Relaxed structures from a DFT study of W on C's site at the 30° Shockley partial in C (Fd-3m)

They can include metastable forms and reference structures, such as a clean host or a free molecule. Learned potentials proposed many of the starting structures, and made any amorphous part.

The defect in the perfect supercell (C575W, charge +2, net moment 0.8 μB), relaxed in r2SCAN:
576
Lattice="13.0796 -12.3316 0 13.0796 12.3316 0 0 0 10.0687" pbc="T T T"
C 13.08 -10.787 0
C 14.531 -10.278 0.001
C 10.173 -8.727 0.001
C 14.528 -8.737 0
C 11.625 -8.218 0.001
C 15.978 -8.228 0.001
C 7.267 -6.675 0
C 11.623 -6.677 0
C 15.971 -6.686 0.002
C 8.719 -6.163 0
C 13.073 -6.166 0.001
C 17.416 -6.177 0.007
C 8.719 -4.622 -0.001
C 13.07 -4.624 0
C 17.377 -4.625 0.025
C 5.815 -4.109 0
C 10.17 -4.111 0
C 14.518 -4.111 0.002
C 18.808 -4.114 0.028
C 5.815 -2.568 -0.001
C 10.171 -2.57 -0.001
C 14.524 -2.568 0
C 23.265 -2.56 0.013
C 18.865 -2.55 0.002
C 2.91 -2.055 0
C 7.267 -2.056 0
C 11.623 -2.058 0
C 15.974 -2.052 0.002
C 20.32 -1.974 0.029
C 2.908 -0.514 0
C 7.267 -0.516 -0.001
C 11.626 -0.517 -0.001
C 15.98 -0.509 0.001
C 20.326 -0.454 0.026
C 24.712 -0.505 0.002
C 0.004 0.003 0.002
C 4.36 -0.002 0
C 8.72 -0.004 0
C 13.078 -0.003 0
C 17.431 0.009 0.002
C 21.801 0.026 0.008
C 4.358 1.538 0
C 8.722 1.536 -0.001
C 13.081 1.538 -0.001
C 17.436 1.55 0.001
C 21.8 1.559 0.003
C 5.812 2.049 0.001
C 10.177 2.044 0
C 14.533 2.054 0
C 18.888 2.069 0.003
C 23.255 2.066 0.002
C 5.808 3.587 0.001
C 10.183 3.581 0.003
C 14.537 3.596 0
C 18.891 3.607 0.001
C 7.266 4.098 0.002
C 11.635 4.1 0.001
C 15.988 4.112 0.001
C 20.345 4.117 0.001
C 7.263 5.637 0.012
C 11.643 5.641 0.004
C 15.991 5.654 0
C 8.757 6.1 0.042
C 13.093 6.161 0.002
C 17.442 6.168 0.001
C 13.098 7.704 0.003
C 17.444 7.71 0
C 10.248 8.207 0.043
C 14.545 8.22 0.001
C 14.539 9.763 0
C 11.637 10.281 0.003
C 8.888 7.589 0.23
C 12.353 -10.274 1.26
C 12.351 -8.733 1.259
C 16.708 -8.738 1.259
C 9.445 -8.216 1.26
C 13.802 -8.222 1.26
C 9.445 -6.676 1.259
C 13.798 -6.681 1.259
C 18.156 -6.686 1.261
C 6.54 -6.162 1.259
C 10.896 -6.165 1.259
C 15.247 -6.169 1.262
C 6.541 -4.622 1.258
C 10.895 -4.623 1.258
C 15.237 -4.625 1.266
C 19.605 -4.636 1.265
C 7.993 -4.11 1.259
C 12.346 -4.112 1.259
C 16.678 -4.111 1.272
C 21.079 -4.115 1.305
C 3.637 -2.568 1.258
C 7.993 -2.569 1.258
C 12.348 -2.57 1.258
C 16.697 -2.565 1.262
C 21.079 -2.552 1.265
C 5.088 -2.055 1.259
C 9.445 -2.057 1.258
C 13.8 -2.056 1.259
C 18.152 -2.046 1.264
C 22.532 -2.047 1.264
C 0.731 -0.511 1.259
C 5.088 -0.515 1.258
C 9.447 -0.517 1.258
C 13.803 -0.514 1.258
C 18.157 -0.5 1.263
C 22.529 -0.502 1.262
C 2.182 0 1.259
C 6.54 -0.004 1.259
C 10.9 -0.006 1.258
C 15.255 0.001 1.259
C 19.607 0.033 1.273
C 23.983 0.006 1.261
C 2.18 1.541 1.258
C 6.54 1.536 1.258
C 10.903 1.533 1.259
C 15.259 1.543 1.259
C 23.98 1.548 1.26
C 19.613 1.564 1.267
C 7.994 2.046 1.259
C 12.356 2.049 1.259
C 3.632 2.052 1.259
C 16.711 2.06 1.26
C 21.071 2.068 1.262
C 7.996 3.584 1.262
C 12.36 3.589 1.26
C 16.714 3.601 1.259
C 21.072 3.606 1.26
C 5.082 4.104 1.26
C 9.46 4.078 1.273
C 13.812 4.107 1.259
C 18.166 4.117 1.26
C 9.473 5.599 1.286
C 13.817 5.649 1.26
C 18.168 5.657 1.259
C 10.924 6.148 1.27
C 6.534 6.156 1.264
C 15.267 6.165 1.26
C 10.958 7.701 1.287
C 15.27 7.708 1.259
C 12.388 8.218 1.274
C 16.719 8.222 1.259
C 12.366 9.764 1.263
C 13.815 10.278 1.26
C 13.08 -10.788 2.517
C 14.532 -10.277 2.518
C 10.172 -8.73 2.517
C 14.53 -8.735 2.517
C 11.624 -8.22 2.518
C 15.982 -8.224 2.518
C 7.266 -6.674 2.517
C 11.622 -6.678 2.517
C 15.979 -6.682 2.518
C 8.718 -6.163 2.518
C 13.073 -6.167 2.518
C 17.432 -6.169 2.519
C 8.718 -4.622 2.517
C 13.069 -4.624 2.518
C 17.426 -4.626 2.519
C 5.816 -4.109 2.517
C 10.169 -4.111 2.517
C 14.518 -4.112 2.521
C 18.884 -4.111 2.52
C 5.815 -2.568 2.517
C 10.171 -2.57 2.516
C 14.524 -2.568 2.518
C 18.888 -2.565 2.517
C 23.261 -2.566 2.521
C 2.912 -2.054 2.518
C 7.267 -2.056 2.517
C 11.623 -2.058 2.517
C 15.977 -2.052 2.519
C 20.343 -2.047 2.521
C 2.909 -0.513 2.517
C 7.267 -0.516 2.516
C 11.626 -0.518 2.516
C 15.98 -0.51 2.518
C 20.343 -0.5 2.52
C 24.71 -0.51 2.518
C 0.003 0.002 2.518
C 4.361 -0.001 2.517
C 8.72 -0.006 2.517
C 13.078 -0.003 2.517
C 17.433 0.007 2.52
C 21.799 0.008 2.52
C 4.36 1.54 2.517
C 8.722 1.534 2.517
C 13.082 1.538 2.517
C 17.436 1.549 2.519
C 21.799 1.55 2.518
C 10.178 2.04 2.52
C 5.813 2.051 2.517
C 14.534 2.054 2.517
C 18.888 2.069 2.521
C 23.252 2.06 2.518
C 5.812 3.592 2.517
C 10.184 3.575 2.523
C 14.538 3.596 2.517
C 18.891 3.607 2.519
C 7.267 4.101 2.518
C 11.636 4.098 2.521
C 15.989 4.112 2.518
C 20.345 4.117 2.519
C 7.267 5.643 2.521
C 11.644 5.641 2.522
C 15.992 5.654 2.517
C 8.726 6.148 2.526
C 13.095 6.16 2.521
C 17.443 6.169 2.518
C 8.729 7.701 2.547
C 13.104 7.706 2.524
C 17.445 7.71 2.517
C 10.191 8.22 2.527
C 14.549 8.221 2.521
C 14.541 9.764 2.518
C 11.634 10.279 2.519
C 12.353 -10.275 3.776
C 12.351 -8.733 3.775
C 16.71 -8.737 3.775
C 9.445 -8.217 3.776
C 13.803 -8.222 3.776
C 9.444 -6.677 3.775
C 13.8 -6.68 3.775
C 18.161 -6.683 3.775
C 6.54 -6.162 3.776
C 10.895 -6.165 3.776
C 15.252 -6.168 3.775
C 6.541 -4.621 3.775
C 10.894 -4.624 3.775
C 15.249 -4.625 3.775
C 19.616 -4.628 3.775
C 7.992 -4.11 3.776
C 12.344 -4.112 3.776
C 16.703 -4.111 3.775
C 21.074 -4.112 3.776
C 3.638 -2.567 3.775
C 7.993 -2.569 3.775
C 12.348 -2.57 3.775
C 16.706 -2.567 3.775
C 21.074 -2.564 3.776
C 5.089 -2.055 3.776
C 9.445 -2.058 3.776
C 13.799 -2.056 3.775
C 18.16 -2.052 3.776
C 22.53 -2.051 3.776
C 0.73 -0.512 3.776
C 5.088 -0.514 3.775
C 9.447 -0.518 3.775
C 13.803 -0.514 3.775
C 18.162 -0.508 3.776
C 22.527 -0.508 3.776
C 2.182 0 3.776
C 6.54 -0.003 3.776
C 10.901 -0.008 3.775
C 15.255 0.002 3.776
C 19.616 0.009 3.776
C 23.981 0.004 3.776
C 2.18 1.542 3.775
C 6.54 1.537 3.775
C 10.905 1.529 3.775
C 15.259 1.543 3.775
C 23.98 1.546 3.776
C 19.617 1.553 3.776
C 7.994 2.047 3.775
C 12.357 2.047 3.776
C 3.633 2.053 3.776
C 16.71 2.06 3.776
C 21.071 2.063 3.776
C 7.996 3.588 3.775
C 12.362 3.588 3.775
C 16.714 3.601 3.776
C 21.072 3.604 3.776
C 5.084 4.106 3.775
C 9.453 4.094 3.775
C 13.814 4.106 3.776
C 18.165 4.118 3.776
C 9.456 5.637 3.775
C 13.819 5.648 3.776
C 18.168 5.658 3.776
C 6.537 6.16 3.775
C 10.911 6.157 3.776
C 15.269 6.165 3.776
C 10.917 7.704 3.776
C 15.274 7.708 3.776
C 12.37 8.22 3.776
C 16.721 8.222 3.776
C 12.362 9.764 3.776
C 13.813 10.277 3.776
C 13.08 -10.788 5.034
C 14.532 -10.277 5.034
C 10.172 -8.73 5.034
C 14.53 -8.735 5.033
C 11.624 -8.22 5.034
C 15.982 -8.224 5.033
C 7.266 -6.674 5.034
C 11.622 -6.678 5.033
C 15.979 -6.682 5.032
C 8.718 -6.163 5.035
C 13.073 -6.167 5.033
C 17.431 -6.169 5.032
C 8.718 -4.622 5.034
C 13.069 -4.624 5.031
C 17.426 -4.626 5.03
C 5.816 -4.109 5.035
C 10.169 -4.111 5.034
C 14.518 -4.112 5.03
C 18.883 -4.111 5.031
C 5.815 -2.568 5.034
C 10.171 -2.57 5.034
C 14.524 -2.568 5.032
C 18.888 -2.566 5.034
C 23.261 -2.566 5.03
C 2.912 -2.054 5.034
C 7.267 -2.057 5.034
C 11.623 -2.058 5.034
C 15.977 -2.052 5.032
C 20.343 -2.047 5.031
C 2.909 -0.513 5.034
C 7.267 -0.516 5.033
C 11.626 -0.518 5.034
C 15.98 -0.51 5.032
C 20.343 -0.5 5.031
C 24.71 -0.51 5.033
C 0.003 0.002 5.034
C 4.361 -0.001 5.034
C 8.72 -0.006 5.034
C 13.078 -0.003 5.034
C 17.433 0.007 5.032
C 21.799 0.008 5.033
C 4.36 1.54 5.033
C 8.722 1.534 5.032
C 13.082 1.538 5.034
C 17.436 1.549 5.032
C 21.799 1.55 5.033
C 10.178 2.04 5.03
C 5.813 2.051 5.034
C 14.534 2.054 5.034
C 18.888 2.069 5.031
C 23.252 2.06 5.034
C 5.812 3.592 5.032
C 10.183 3.575 5.027
C 14.538 3.596 5.034
C 18.891 3.607 5.032
C 7.267 4.101 5.032
C 11.636 4.098 5.031
C 15.989 4.112 5.035
C 20.345 4.117 5.034
C 7.267 5.643 5.029
C 11.643 5.641 5.028
C 15.992 5.654 5.034
C 8.726 6.148 5.025
C 13.095 6.16 5.031
C 17.443 6.169 5.035
C 8.728 7.701 5.004
C 13.104 7.706 5.028
C 17.445 7.71 5.034
C 10.191 8.22 5.025
C 14.549 8.221 5.031
C 14.541 9.764 5.033
C 11.634 10.279 5.033
C 21.079 -4.116 6.246
C 12.353 -10.274 6.292
C 12.351 -8.733 6.292
C 16.708 -8.738 6.291
C 9.445 -8.216 6.293
C 13.802 -8.222 6.292
C 9.445 -6.676 6.292
C 13.798 -6.681 6.29
C 18.156 -6.686 6.289
C 6.54 -6.162 6.293
C 10.896 -6.165 6.293
C 15.247 -6.169 6.289
C 6.541 -4.622 6.293
C 10.895 -4.623 6.292
C 15.237 -4.625 6.284
C 19.605 -4.636 6.286
C 7.993 -4.11 6.293
C 12.346 -4.112 6.292
C 16.677 -4.111 6.278
C 3.637 -2.568 6.293
C 7.993 -2.569 6.292
C 12.348 -2.57 6.292
C 16.697 -2.565 6.288
C 21.078 -2.552 6.286
C 5.088 -2.056 6.293
C 9.445 -2.058 6.293
C 13.8 -2.056 6.292
C 18.152 -2.046 6.287
C 22.532 -2.047 6.288
C 0.731 -0.511 6.292
C 5.088 -0.515 6.292
C 9.447 -0.517 6.292
C 13.803 -0.514 6.292
C 18.157 -0.5 6.288
C 22.529 -0.502 6.29
C 2.182 0 6.293
C 6.54 -0.004 6.292
C 10.9 -0.006 6.293
C 15.255 0.001 6.292
C 19.607 0.033 6.279
C 23.983 0.006 6.292
C 2.18 1.541 6.292
C 6.54 1.536 6.291
C 10.903 1.533 6.291
C 15.259 1.543 6.292
C 23.98 1.548 6.292
C 19.613 1.564 6.285
C 7.994 2.046 6.291
C 12.356 2.049 6.292
C 3.632 2.052 6.292
C 16.711 2.06 6.292
C 21.071 2.068 6.29
C 7.996 3.584 6.287
C 12.36 3.589 6.291
C 16.714 3.601 6.292
C 21.072 3.606 6.291
C 5.082 4.104 6.291
C 9.46 4.078 6.278
C 13.812 4.107 6.292
C 18.166 4.117 6.293
C 9.472 5.6 6.264
C 13.817 5.649 6.291
C 18.168 5.657 6.293
C 10.924 6.148 6.282
C 6.534 6.156 6.287
C 15.267 6.165 6.293
C 10.958 7.701 6.265
C 15.27 7.708 6.292
C 12.388 8.218 6.279
C 16.719 8.222 6.293
C 12.366 9.764 6.288
C 13.814 10.278 6.292
C 8.886 7.589 7.322
C 14.528 -8.737 7.55
C 15.977 -8.228 7.55
C 15.97 -6.686 7.547
C 17.416 -6.177 7.543
C 13.07 -4.624 7.55
C 17.377 -4.625 7.525
C 14.518 -4.111 7.549
C 18.807 -4.114 7.522
C 14.523 -2.568 7.55
C 23.265 -2.56 7.538
C 18.865 -2.55 7.549
C 15.974 -2.052 7.549
C 20.32 -1.974 7.523
C 15.98 -0.509 7.55
C 20.326 -0.454 7.526
C 24.712 -0.505 7.55
C 17.431 0.009 7.55
C 21.801 0.026 7.544
C 21.8 1.559 7.548
C 18.888 2.069 7.55
C 5.808 3.587 7.549
C 10.183 3.581 7.547
C 7.266 4.098 7.548
C 11.635 4.1 7.55
C 7.263 5.637 7.537
C 11.643 5.641 7.547
C 8.757 6.099 7.508
C 13.098 7.704 7.548
C 10.248 8.208 7.509
C 11.637 10.281 7.549
C 13.08 -10.787 7.551
C 14.531 -10.278 7.551
C 10.173 -8.727 7.55
C 11.625 -8.218 7.551
C 7.267 -6.675 7.551
C 11.623 -6.677 7.55
C 8.719 -6.163 7.552
C 13.073 -6.166 7.551
C 8.719 -4.622 7.551
C 5.815 -4.109 7.552
C 10.17 -4.111 7.551
C 5.815 -2.568 7.551
C 10.171 -2.57 7.551
C 2.91 -2.055 7.552
C 7.267 -2.056 7.552
C 11.623 -2.058 7.551
C 2.908 -0.514 7.551
C 7.267 -0.516 7.551
C 11.626 -0.517 7.551
C 0.004 0.002 7.551
C 4.36 -0.002 7.551
C 8.72 -0.004 7.551
C 13.078 -0.003 7.551
C 4.358 1.538 7.55
C 8.722 1.536 7.55
C 13.081 1.538 7.551
C 17.436 1.55 7.55
C 5.812 2.048 7.55
C 10.177 2.044 7.551
C 14.533 2.054 7.551
C 23.255 2.066 7.551
C 14.537 3.596 7.551
C 18.891 3.607 7.551
C 15.988 4.112 7.552
C 20.345 4.117 7.551
C 15.991 5.654 7.551
C 13.093 6.161 7.55
C 17.442 6.168 7.552
C 17.444 7.71 7.551
C 14.544 8.22 7.551
C 14.539 9.763 7.551
C 12.356 -10.269 8.81
C 12.353 -8.73 8.81
C 16.701 -8.748 8.809
C 9.445 -8.216 8.81
C 13.803 -8.221 8.81
C 9.445 -6.676 8.81
C 13.799 -6.68 8.809
C 18.128 -6.719 8.809
C 6.54 -6.162 8.81
C 10.897 -6.165 8.81
C 15.248 -6.169 8.81
C 19.308 -4.718 8.809
C 6.541 -4.622 8.81
C 10.896 -4.623 8.809
C 15.238 -4.624 8.809
C 7.993 -4.11 8.81
C 12.346 -4.112 8.81
C 16.679 -4.108 8.81
W 21.058 -4.1 8.812
C 3.637 -2.568 8.81
C 7.993 -2.569 8.809
C 12.348 -2.57 8.809
C 16.695 -2.564 8.809
C 21.057 -2.244 8.81
C 5.088 -2.055 8.81
C 9.445 -2.057 8.81
C 13.8 -2.056 8.81
C 18.146 -2.042 8.81
C 22.557 -1.995 8.81
C 0.729 -0.513 8.81
C 5.087 -0.514 8.809
C 9.447 -0.517 8.809
C 13.803 -0.514 8.809
C 18.155 -0.498 8.81
C 22.55 -0.465 8.81
C 2.18 -0.002 8.81
C 6.54 -0.003 8.81
C 10.9 -0.006 8.81
C 15.255 0.002 8.81
C 19.605 0.031 8.81
C 23.994 0.024 8.81
C 2.177 1.538 8.809
C 6.54 1.537 8.809
C 10.903 1.534 8.809
C 15.259 1.543 8.81
C 19.613 1.562 8.81
C 23.986 1.558 8.81
C 3.628 2.047 8.81
C 7.994 2.048 8.81
C 12.356 2.049 8.81
C 16.71 2.06 8.81
C 21.071 2.067 8.81
C 7.996 3.589 8.809
C 12.36 3.59 8.81
C 16.714 3.601 8.81
C 21.072 3.606 8.81
C 5.069 4.087 8.81
C 9.457 4.091 8.81
C 13.812 4.107 8.81
C 18.166 4.117 8.81
C 9.472 5.625 8.809
C 13.816 5.649 8.81
C 18.168 5.657 8.81
C 6.493 6.116 8.809
C 10.92 6.151 8.81
C 15.266 6.165 8.81
C 10.934 7.692 8.81
C 15.269 7.708 8.81
C 12.374 8.217 8.81
C 16.718 8.222 8.81
C 12.361 9.763 8.81
C 13.812 10.277 8.81
